AgAuCs3I (No. 15) | GGA-PBEsol | formation energy from the elements: -0.51 eV atom⁻¹
BiGaSr4 (No. 15), (110) slab, film thickness 15.1 Å | PET-MAD-S 1.6 (machine-learned potential) (remark: doubtful: a label or description may not fit the structure that was computed) | surface energy σ: 0.38 J m-2
Hf3InZr3 (No. 176), neutral B_i, 28-atom host supercell | r2SCAN+SOC | density of states N(E) averaged over approximately E_F ± 0.4 eV: 0.863 states/eV per atom
Nb2CuC (P63/mmc) | HSE06 | density of states N(E) averaged over approximately E_F ± 0.2 eV: 0.529 states/eV per atom
TiTa5 (P21/m), W substituting for Ti, 1 in 4 | HSE06 | substitutional energy: -0.41 eV
CaScSe2 (No. 129) | r²SCAN | density of states N(E) averaged over approximately E_F ± 0.2 eV: 0.353 states/eV per atom
bismuth tantalate (No. 2), Sr_Ta (site 1 of 2), 1/4 substitution | MS0 | total magnetization of the cell: 0.999 μ_B | largest local spin magnetic moment μ_spin: 0.206 μ_B
Bi3O7Sb (No. 2), Mg_Bi (6-fold site), 1/12 substitution | HSE06 | cell parameter a: 6.625 Å | cell length b: 6.938 Å | c lattice constant: 7.565 Å | average distance from the impurity site to the 6 nearest atoms: 2.321 Å | change in cell volume per atom: -2.619 %
AgCu2Ni (No. 160) | GGA-PBEsol | average volume per atom: 12.5 A^3/atom
Ag3TeS3 (P21/m), neutral S vacancy (site 1 of 3), 28-atom cell | LDA | density of states N(E) averaged over approximately E_F ± 0.4 eV: 0.315 states/eV per atom
NiPd7 (No. 225), Ag_Ni, 1/4 substitution | r²SCAN (remark: doubtful) | total magnetization of the cell: 12.67 μ_B
AlSi2Ta5 (No. 69), Pb_Al, 1/4 substitution | HISS | density of states N(E) averaged over approximately E_F ± 0.4 eV: 0.214 states/eV per atom